Computed values

compound & system & method & remark & infrared intensity (per cell, field normal to the surface) [km/mol] \\
\hline
α-cristobalite SiO₂(101) slab bearing 4.9 single silanols (≡Si-OH) per square nanometer of surface & band of the symmetric N-C stretch of CH3 bonded to N (3 modes per cell) at the reacting site before the step O-Mo(NMe2)3* → O-MoH(NMe2)2* + MeN=CH2 (earlier: Mo(NMe2)4 binds at O-H and loses NMe2 as HNMe2), simulation cell of 1.6 nm² & r2SCAN+rVV10 & not checked against measurements & 20 \\